compound; case; theory; remark; net s spin on the atom (in its PAW sphere) [electrons]; net p spin on the atom (in its PAW sphere) [electrons]; net d spin on the atom (in its PAW sphere) [electrons]
amorphous InGaZnO4; "Zn atom (neighbours O at 1.93, 1.95, 1.98 and 2.03 Å; H at 1.80 Å; nearest metal Ga at 2.74 Å; 1.8 Å from the defect) at interstitial H (charge 0; as H on metal; nearest metals Zn at 1.8 Å, Ga at 2.5 Å, Ga at 2.6 Å, Ga at 2.8 Å and Zn at 2.9 Å)"; LAK on r²SCAN geometries; "a learned potential made the glass; the structure isn't a minimum in HSE06; this form is never the stable one in HSE06"; -0.011; -0.001; 0.073